Computed values

When AlTaHfC (P-3m1, No. 164) (uniaxial strain ∥ [0001]: +2.4%) is calculated with PET-MAD-S 1.6 (machine-learned potential), the energy relative to the unstrained structure is 4.648 meV per atom and the longitudinal stress in uniaxial tension (+) or compression (−) is 3.663 GPa.